First-principles data

* Au7 Ir3 Zr5 (001) surface (Cm), sites: 2: RPA, on RPBE's structures adsorption energy of CO in the RPA -1.68 eV
* Ga6 Mo1 Ti1 (001) surface (I41/amd): RPA, on RPBE's structures adsorption energy of CO in the RPA -1.53 eV
* Au1 Rh1 Sn2 (100) surface (C2/m): RPA, on RPBE's structures adsorption energy of CO in the RPA -0.79 eV
* Ge2 Ni1 (111) surface (Fm-3m), sites: 2: RPA, on RPBE's structures adsorption energy of CO in the RPA -0.26 eV